{"formula": "RuCo2Al", "case": "(110) film, t ≈ 8 Å, outermost Al atoms replaced with Ga", "xc": "GGA-PBEsol", "vacuum work function [eV]": 4.94}
{"formula": "lutetium scandate (LuScO3)", "sg": "Pnma", "case": "(100) facet, 5.6 Å thick film", "xc": "GGA-PBEsol", "ionization potential (IP) [eV]": 5.74}
{"formula": "SbAsTe3", "sg": "Pnma", "case": "I-on-Te substitution (next to 1 As and 2 Sb), substitution level 1/24", "xc": "SevenNet-0+D3(BJ) (machine-learned potential)", "energy of substitution [eV]": -0.59}
{"formula": "Pd3ZnO6", "sg": "Cmmm", "case": "neutral interstitial Zn, pure-element reservoirs, 40-atom supercell", "xc": "GGA-PBEsol", "E_form [eV]": 1.29}
{"formula": "K5H4F", "sg": "Immm", "case": "(100) surface, 5.9 Å film", "xc": "MGGAC", "ionization potential (IP) [eV]": 3.90}
{"formula": "In10Sn4Bi", "sg": "I4/m", "case": "Si-on-In substitution (8-fold site), substitution level 1/20", "xc": "HSE", "remark": "doubtful", "energy of substitution [eV]": 1.14}
{"formula": "V2CrMn", "sg": "P4/mmm", "case": "Sb-on-Cr substitution, substitution level 1/8", "xc": "SOGGA", "near-Fermi-level density of states (DOS, window half-width ≈ 0.4 eV) [states/eV per atom]": 0.705}
{"formula": "Zr5Zn4Ga", "sg": "P4/mmm", "case": "(110) surface, 4.4 Å film", "xc": "PET-MAD-S 1.6 (machine-learned potential)", "surface energy γ [J m-2]": 1.76}
{"formula": "CaPd2GeSi", "sg": "I4mm", "case": "Ga-on-Si substitution, substitution level 1/5", "xc": "r²SCAN", "near-Fermi-level density of states (DOS, window half-width ≈ 0.4 eV) [states/eV per atom]": 0.491}
{"formula": "Zn5SSe2Te2", "sg": "I-4m2", "xc": "GGA-PBEsol", "conduction-band effective mass [m₀]": 0.09}
{"formula": "Co2BiO6(11-20) surface", "sg": "P-31m", "case": "9.7 Å thick film", "xc": "PET-OMat-S (machine-learned potential)", "surface energy γ [J m-2]": 0.87}
{"formula": "Sb3Se4", "case": "neutral Se vacancy (6-fold site) in a sheet, 28-atom supercell", "xc": "DFT-LDA", "remark": "doubtful: the average over energy may be far from the value at the Fermi level itself, and can even change the other way", "near-Fermi-level density of states (DOS, window half-width ≈ 0.4 eV) [states/eV per atom]": 0.247}
{"formula": "Sc4Ir2Si", "sg": "R-3m", "case": "(0001) surface, 14.6 Å film", "xc": "vdW-DF-cx", "vacuum work function [eV]": 1.92}
{"formula": "TlGeF2Br", "sg": "P2_1/m", "xc": "r2SCAN+rVV10", "directionally averaged hole effective mass (harmonic mean) [m₀]": 0.812}
{"formula": "corundum-type vanadium trioxide", "sg": "R-3c", "case": "Pb-on-vanadium substitution, substitution level 1/16", "xc": "r²SCAN", "energy of substitution [eV]": 4.74}
{"formula": "L10 AuCu", "sg": "P4/mmm", "xc": "vdW-DF2", "near-Fermi-level density of states (DOS, window half-width ≈ 0.4 eV) [states/eV per atom]": 0.289}
{"formula": "In2PbGeTe2", "sg": "Cm", "xc": "rVV10", "calculated band gap Eg [eV]": 0.00}
{"formula": "Sc3PdAg2", "sg": "P4/mmm", "xc": "r2SCAN-L", "remark": "doubtful: it includes the strain energy of another functional's geometry", "formation energy [eV per atom]": -0.43}
{"formula": "Rb2PdHg2Cl8", "sg": "C2/m", "xc": "rMS-RPBEl", "calculated largest eigenvalue gap in the neighborhood of the Fermi level [eV]": 2.179, "calculated occupied-unoccupied gap [eV]": 2.179}
{"formula": "NbCo2", "sg": "Fd-3m", "case": "In-on-Nb substitution, substitution level 1/8", "xc": "GGA-PBEsol", "near-Fermi-level density of states (DOS, window half-width ≈ 0.4 eV) [states/eV per atom]": 1.457, "spin polarization near EF [%]": -7.28, "largest local spin magnetic moment μ_spin [μB]": 0.240}
{"formula": "HfSn3O8", "sg": "P2", "xc": "r²SCAN", "formation energy [eV per atom]": -2.38}
{"formula": "Ga2AlPAs2", "sg": "C2", "case": "Mg-on-Ga substitution (next to 3 As and 1 P), substitution level 1/12", "xc": "HSE", "remark": "doubtful: it includes the strain energy of another functional's geometry", "energy of substitution [eV]": 1.01}
{"formula": "IrPtPd4Ge8", "sg": "P-1", "xc": "r²SCAN", "volumetric mass density [g/cc]": 9.746, "⟨dNN⟩ [Å]": 2.503, "lattice constant a [Å]": 6.370, "b-axis length [Å]": 6.801, "unit cell dimension c [Å]": 6.848, "mean Pt–neighbor distance (6 nearest neighbors) [Å]": 2.532}
{"formula": "SrMg4Zn", "sg": "Pmma", "case": "neutral Mg vacancy (next to 8 Mg, 2 Sr and 2 Zn), 24-atom supercell", "xc": "r²SCAN", "near-Fermi-level density of states (DOS, window half-width ≈ 0.4 eV) [states/eV per atom]": 0.474}
{"formula": "PbCdSTe", "sg": "R3m", "xc": "r²SCAN", "conduction-band effective mass [m₀]": 0.20}
{"formula": "Cs2TlCl5(100) surface", "sg": "I4mm", "case": "7.7 Å thick film", "xc": "r²SCAN", "electron affinity χ [eV]": 4.59}
{"formula": "Ta3Mo4", "sg": "I4/mmm", "xc": "r²SCAN", "near-Fermi-level density of states (DOS, window half-width ≈ 0.2 eV) [states/eV per atom]": 0.504}
{"formula": "MnP-type iridium monosilicide(110) surface", "sg": "Pnma", "case": "7.0 Å thick film", "xc": "r2SCAN+D3(BJ)", "near-Fermi-level density of states (DOS, window half-width ≈ 0.2 eV) [states/eV per atom]": 0.438}
{"formula": "Sr6Rh2Ag(10-10) surface", "sg": "P-31m", "case": "12.7 Å thick film", "xc": "r²SCAN", "vacuum work function [eV]": 2.35}
{"formula": "CaPtZnAl2", "sg": "I4mm", "case": "Au-on-Zn substitution, substitution level 1/9", "xc": "DFT-LDA", "near-Fermi-level density of states (DOS, window half-width ≈ 0.4 eV) [states/eV per atom]": 0.488}
{"formula": "Ba2Au6Tl3In3", "sg": "Pm", "xc": "r²SCAN", "mean In–neighbor distance (7 nearest neighbors) [Å]": 3.004, "mean Tl–neighbor distance (7 nearest neighbors) [Å]": 3.050}
{"formula": "Sc3C2", "sg": "P-3m1", "case": "neutral Sc vacancy (3-fold site), C-rich environment, 35 atoms per supercell", "xc": "HSE", "remark": "doubtful: it includes the strain energy of another functional's geometry", "E_form [eV]": 4.61}